Computed values

According to rev-vdW-DF2, an ordered monolayer of the thiol C8H18S (R-SH → RS* + ½ H2, R = octyl) on bare (110) surface of RuAl (3.19 × 10¹⁴ molecules/cm², 2 per cell) (remark: this kind of calculation missed its lab check; r2SCAN+rVV10's magnetism here may be an artefact; such tilts were far too large) has an average chain tilt angle with respect to the surface normal of 56.5 deg.
At the r2SCAN ΔSCF on r2SCAN+rVV10 geometries level, an Al atom (in C4H10Al; bonded to 2 C, and to 2 O of the surface) of the adsorbed product of the step O-H* + AlEt3 → O-AlEt2* + C2H6 on hydroxylated monoclinic ZrO2(001), with 7.5 bridging OH per nm² (coverage 0.93 per nm²) (remark: not checked against measurements; the product may have lower forms) shows an Al 2p3/2 core-level shift relative to Al bonded to 3 C in gas-phase AlEt3 of -1.57 eV, an initial-state part of the Al 2p3/2 shift (relative to Al bonded to 3 C in gaseous AlEt3) of -0.37 eV and a final-state (screening) part of the Al 2p3/2 shift (relative to Al bonded to 3 C in gaseous AlEt3) of -1.20 eV.
According to r2SCAN+rVV10, the band of the bend of NH bonded to two Si (the 3rd highest in wavenumber of 3 such; one mode per cell) at the reacting site after the step N-HfCl3* + NH3 → N-HfCl2(NH2)* + HCl (earlier: HfCl4 binds at N-H and loses Cl as HCl) on β-phase Si$_{3}$N$_{4}$ (0001) surface with areal densities of 6.0 NH$_{2}$/nm² and 6.0 NH/nm² (cell area 1.5 nm²) (remark: the product may have lower forms; less sure, as it couples to atoms that were held) has a contribution of the assigned motion to the band of 55 %.
At the rev-vdW-DF2 level, the Sn_3 cluster on a 1T-PtSe$_{2}$ monolayer (not reacted with the substrate) (remark: the same calculation in r2SCAN+rVV10 missed its lab check) shows a relative energy of the upright or heaped isomer with respect to the flat-lying isomer of 0.25 eV.
According to LAK on r2SCAN geometries, an O atom (bonded to 1 Ga and 3 Zn; 3.32 Å from the defect) at an O vacancy (charge +2; the missing O was bonded to 1 Ga and 2 Zn; nearest metals Zn at 2.0 Å, Zn at 2.7 Å, Ga at 2.7 Å, Zn at 2.8 Å and Zn at 3.0 Å) in amorphous Ga-Zn mixed oxide with a molar Ga-to-Zn ratio of 1:5 (remark: such values missed their lab check; a learned potential made the glass; includes a lasting rearrangement of the glass) has a C_Q (e²qQ/h) of ¹⁷O of 3.13 MHz.
At the optB86b-vdW on r2SCAN geometries level, La diffusing by the vacancy mechanism in Al$_{3}$Ni$_{2}$ (space group P$\bar{3}$m1) (on the Ni sublattice, in a pair with one Ni vacancy) (remark: not checked against measurements; an upper bound; activation energies built on it missed their lab check) shows an in-plane migration barrier, (001) plane of 2.96 eV and an upper-bound activation energy for migration in three dimensions of 3.46 eV.
According to r2SCAN+rVV10, the etch step (*Si)2(*SiH)SiH + Br(g) → (*Si)2(*SiH)Si• + HBr(g) (Br• taking H) on Si(100)-(2×1), with one H on each dimer atom (1.18 nm² cell) (remark: the saddle may be that of another motion) has a Br-H distance at the transition state (a bond that the reaction forms) of 1.54 Å and a scissile Si–H bond length in the transition structure of 1.93 Å.
At the ωB97M-V/C-PCM//B3LYP-D4 level, the aqueous oxidation of the Si-Si bond of SiH(NH2)2-SiH3 (a cluster model of silicon-rich nitride) by H2O2 (3 extra explicit H2O, [etchant] = 1 M, multistep oxidation, not the lowest path found) (remark: this method missed its lab check) shows a Δ‡G at 25 °C (greatest increase from the reactants or any preceding local minimum) of 76.0 kJ mol⁻¹.
At the rev-vdW-DF2 level, HCHO* → CH$_{2}$* + O* on Ir(111) already carrying 2.9 × 10¹⁴ CH$_{2}$CHCH$_{2}$/cm² (surface cell area 1.03 nm²) (remark: this method missed its lab check on clean surfaces' barriers) shows an activation energy from the adsorbed reactant of 1.04 eV, an E$_{a}$ of the reverse step, with the products adsorbed apart as the reference of 1.29 eV and a transition-state energy relative to that on the clean surface, both referenced to the gas phase of 0.09 eV.
At the r²SCAN level, a Zn atom (bonded to 4 O at 1.90 to 2.25 Å) in amorphous In-Zn mixed oxide with a molar In-to-Zn ratio of 1:2 (sample 7, generated by quenching, no defect introduced) (remark: such values missed their lab check; a learned potential made the glass) shows a C_Q (e²qQ/h) of ⁶⁷Zn of 39.0 MHz and an EFG asymmetry parameter η of 0.32.
According to r2SCAN with HSE06 band edges, a Pb atom occupying a B lattice site (Pb$_{\mathrm{B}}$) in zinc blende BP (at the chemical-potential limit giving the lowest formation energy, Δμ(Pb) = -0.04 eV, Δμ(B) = -0.91 eV (elemental references)) (remark: not converged with the cell's size; not checked against measurements) has a formation energy (charge +1, Fermi level at VBM) of 4.64 eV, a formation energy (charge 0, Fermi level at VBM) of 6.49 eV and a defect formation energy with E$_{F}$ halfway between the VBM and CBM of 5.62 eV.
At the r²SCAN level, an O atom (bonded to 1 Ga and 3 Zn; 1.97 Å from the defect) at an O vacancy (charge +2; the missing O was bonded to 1 Ga and 3 Zn; nearest metals Ga at 2.1 Å, Zn at 2.3 Å, Zn at 2.4 Å, Zn at 2.5 Å and Zn at 3.2 Å) in amorphous Ga-Zn mixed oxide with a molar Ga-to-Zn ratio of 1:2 (remark: not checked against measurements; a learned potential made the glass; without the cell's charged background, about 0.2 eV higher per unit of positive charge; with the core hole its sign may differ) shows an O 1s XPS binding energy shift (initial-state approximation) referenced to the mean of all O sites in the defect-free film of 0.84 eV and an initial-state chemical shift of the O 1s XPS binding energy from the same atom's defect-free value of 1.04 eV.
According to r²SCAN, cleavage on the (001) plane of Bi2O2Se (space group I4/mmm) (anti-ThCr2Si2-type structure, cut between atomic planes 1.81 Å apart, with Se outermost on one side and Bi on the other) (remark: not checked against measurements; may depend on the slab's thickness) has an unrelaxed work of separation (both surfaces combined) of 3.12 J/m^2 and an unrelaxed work of separation per bond broken of 0.74 eV.
According to r²SCAN, an ordered alloy with Bi substituting for 1 of 16 Mo atoms in Mo (space group Im$\bar{3}$m) (neutral Mo$_{15}$Bi supercell, space group Pm-3m, uniaxial tension along [100], transverse stresses relaxed) has a stored elastic energy at 13.5% elongation of 188.8 meV per atom, a stored elastic energy at 15% elongation of 219.4 meV per atom and a stored elastic energy at 17.5% elongation of 267.8 meV per atom.
According to rev-vdW-DF2, the band of the O-H stretch of hydrogen-bonded OH bonded to two Al (2 modes per cell) at the reacting site after the step O-SiMe3* + TiCl4 → O-TiCl3* + SiMe3Cl (earlier: SiMe3(NMe2) binds at O-H and loses NMe2 as HNMe2) on hydroxylated α-Al$_{2}$O$_{3}$(0001) (15.3 bridging OH/nm²) (cell area 1.4 nm²) (remark: such values missed their lab check in r2SCAN+rVV10; the product may have lower forms) has an intensity-weighted band center in the harmonic approximation of 3584 cm^-1.
According to PBEsol, Mg/Sn co-doped zinc-blende GaN (4.17% Mg and 4.17% Sn, as fractions of cation sites) (no applied stress, one SQS realization with cell contents Ga$_{44}$Mg$_{2}$Sn$_{2}$N$_{48}$) (remark: not checked against measurements) has a relative energy (wurtzite phase = 0) of 20.7 meV per formula unit.
At the r2SCAN with half a core hole level, the O atom (of those within 4 Å) whose 1s level changes most at an O vacancy (charge 0) in amorphous phase of In-Ga-Zn-O with 5:1:3 cation stoichiometry (remark: such values missed their lab check; a learned potential made the glass; some sites may ionize in a larger cell; some sites aren't minima in HSE06) shows a chemical shift of the O K-edge NEXAFS onset from the same atom's defect-free value, mean across 21 sites of -0.45 eV, a ΔE$_{onset}$ (O K-edge XAS, same atom with defect minus without, min over 21 sites) of -1.55 eV, a defect-induced shift of the O K-edge XAS onset for the same atom (highest of 21 sites) of 0.23 eV, an O K-edge NEXAFS onset shift scatter (1σ, N = 21 sites) of 0.39 eV, an E$_{onset}$(defect) − E$_{onset}$(defect-free) for the O K edge of the same atom, averaged over the 6 sites bound to 2 In and 1 Ga of -0.29 eV and an E$_{onset}$(defect) − E$_{onset}$(defect-free) for the O K edge of the same atom, averaged over the 5 sites bound to 3 In and 1 Zn of -0.53 eV.
At the r2SCAN on r2SCAN+rVV10 geometries level, a Cl atom (bonded to P; one of 3 alike) of intact adsorbed PCl3 on Ru(0001) surface with a 1/4 ML p(2×2) oxygen adlayer in hcp hollow sites (coverage 0.99 × 10¹⁴ cm⁻²) (remark: at best metastable, as a reacted form is lower) shows a ground-state Bader charge of Cl of -0.53 e, a final-state Bader charge of Cl, including the core-hole charge of 0.03 e and an increase in the adsorbate's Bader electron population with the core hole (an overestimate of the charge transfer) of 0.66.
According to r2SCAN+rVV10, a surface N atom (bonded to 3 Ga, and to Mg of the adsorbate; level with the adsorbate-free surface's top heavy atom) beside intact adsorbed MgCp2 on clean (10$\bar{1}$0) surface of GaN (coverage 1.01 × 10¹⁴ cm⁻²) (remark: partly dissociated, with a bond stretched by over 18%) has a shortest N–Ga bond length of 1.90 Å, a max. N-Ga bond distance of 1.93 Å and a N–Mg bond length to the adsorbate of 2.09 Å.
At the r2SCAN+rVV10 level, Cd_W defect in a free-standing 2H-WS$_{2}$ monolayer shows a stable charge state at midgap Fermi level of 0.00 e.
According to HSE06 ΔSCF on r2SCAN geometries, La on Zr's site next to N on O's site in HfZrO4 (space group Pc) (polar orthorhombic phase, Hf and Zr in alternate (001) planes, charge +2, on the O site with 2 Hf at 2.04 to 2.13 Å and 1 Zr at 2.17 Å, atom: Hf with 6 O at 2.08 to 2.22 Å and 1 N at 2.28 Å, 2.2 Å from the defect) (remark: such values missed their lab check, which had only other elements; the frozen core may make Hf's shifts 10 to 20% too large) has a Hf 4f core-level binding energy shift from the defect-free crystal of 0.22 eV.
At the r2SCAN+rVV10 level, layered hexagonal AlN co-doped with 4.17 cat% Be and 4.17 cat% Zr, held flat (no applied stress, one SQS realization with cell contents Al$_{44}$Be$_{2}$Zr$_{2}$N$_{48}$) shows a CN_eff(N) of 4.6 and an average bond length l$_{av}$ of N of 1.946 Å.
At the r²SCAN level, Co (space group P6$_{3}$/mmc) (under uniaxial strain perpendicular to (11$\bar{2}$0), in-plane lattice parameters fixed) (remark: not checked against measurements; the functionals may not fail in the same way; this functional wrongly puts hcp cobalt above fcc, which may make its peak early; in PBEsol an instability sets in before the peak; the crystal gives way abruptly) shows a σ$_{ideal}$ (uniaxial strain, first true-stress peak) of 10.6 GPa and an engineering tensile strain at peak stress of 4.5 %.
According to PBEsol on HSE06 geometries, a Ta atom occupying a Hf lattice site (Ta$_{\mathrm{Hf}}$) in HfO$_{2}$ (space group Pca2$_{1}$) (charge -1, spin 1, about C1 symmetry, nucleus: O with 2 Hf at 2.01 to 2.07 Å and 1 Ta at 2.18 Å, 2.18 Å from the atom with the most spin) (remark: the electron may be partly the host's own) has a ¹⁷O Fermi contact term of 0.31 MHz, an anisotropic ¹⁷O hyperfine coupling constant b (A∥ = a + 2b) of 1.28 MHz, a ¹⁷O C$_{Q}$ of 1.75 MHz and a Voronoi spin population of the atom of 0.071 electrons.
According to CCSD(T)//ωB97X-D3(BJ), the gas-phase reaction HfCl4 + B(OH)(OSiH3)2 → Hf(OB(OSiH3)2)Cl3 + HCl (second reactant: a molecular model of boron's hydroxyl; surface modeled: silica) (remark: not checked against measurements; the new group bends back onto the metal, which a surface may not allow) has a ΔH of reaction at 298 K of -8.7 kJ mol⁻¹.
At the r2SCAN+rVV10 level, layered hexagonal (held flat) AlN with Ca on 8.33% of the cation sites and Ti on 8.33% of the cation sites (clamped to the wurtzite phase's (0001) plane at -3% biaxial strain, one quasi-random Al40Ca4Ti4N48 cell) shows a CN_eff(Al) of 3.2, an average bond length l$_{av}$ of Al of 1.774 Å, a CN_eff(Ca) of 4.0, an average bond length l$_{av}$ of Ca of 2.112 Å, a CN_eff(Ti) of 3.7 and an average bond length l$_{av}$ of Ti of 1.866 Å.
According to LC-ωPBE-D3(BJ)/SMD//B3LYP-D4, the water-phase oxidation of Ge-H in the SiGe model cluster GeH(SiH$_{3}$)$_{2}$-H by H$_{2}$O$_{2}$ with HF (one-step oxidation mechanism, with 3 additional explicit waters, etchant as a preformed complex at 1 M) (remark: this method missed its lab check; B3LYP-D4 and ωB97M-V disagree, so the saddle may be misplaced; ωB97M-V's barriers for Ge and SiGe are far above those from measured etch rates) has a Δ‡G at 25 °C (greatest increase from the reactants or any preceding local minimum) of 167.3 kJ mol⁻¹ and a log10 of the pseudo-first-order Eyring rate constant per bond in s⁻¹ at 25 °C and 1 mol/L preassociated etchant of -16.5.
At the r2SCAN+rVV10//rev-vdW-DF2 level, the reaction CHCHCH* → C$_{2}$H$_{2}$* + CH* on Al/Cu-terminated η2-CuAl(001) (axes b < c < a) (remark: the same calculation in rev-vdW-DF2 missed its lab check; the surface itself rearranges) shows an activation energy from the adsorbed reactant of 2.14 eV.
According to HSE06, a Mn atom occupying an Al lattice site (Mn$_{\mathrm{Al}}$) in 2H-AlN (charge +1, spin 3/2, about Cs symmetry, nucleus: Mn with 4 N at 1.87 to 1.90 Å, part of the defect and with the most spin) (remark: not checked against measurements) has a nuclear quadrupole coupling constant of ⁵⁵Mn of 74.4 MHz and an EFG asymmetry parameter η of 0.88.
According to r²SCAN, a W atom occupying a Zn lattice site (W$_{\mathrm{Zn}}$) in S$_{3}$SeZn$_{4}$ (space group P$\bar{4}$3m) (chemically ordered alloy) has a Bader charge of the W atom in charge state +2 of 1.57 e and a Bader charge of the W atom in charge state 0 of 1.11 e.
According to r2SCAN+rVV10, one H2O molecule in La$_{2}$Si$_{2}$O$_{7}$ glass (at one cell's bottleneck, in a ring of 2 La, 4 Si and 6 O atoms, centred 1.7 Å from the nearest atom of the undisturbed glass, closest contact H to O 1.52 Å, at the transition state) (remark: a learned potential made the glass; for the intact gas, which may also react with the glass; a lower path may be missing) has an ω$_{harm}$ of the guest (highest mode, fixed host) of 3560 cm^-1, a 2nd highest guest harmonic frequency in the frozen-host approximation of 2920 cm^-1, an ω$_{harm}$ of the guest (3rd highest mode, fixed host) of 1620 cm^-1, a guest harm. vib. freq. (4th highest, glass fixed) of 1100 cm^-1, a guest harm. vib. freq. (5th highest, glass fixed) of 780 cm^-1 and a guest harm. vib. freq. (6th highest, glass fixed) of 620 cm^-1.
At the rev-vdW-DF2 level, Ag on Mo's site in free-standing monolayer 2H-MoTe2 (remark: not checked against measurements) shows a formation energy of the neutral defect referenced to fcc Ag and bcc Mo of 3.79 eV.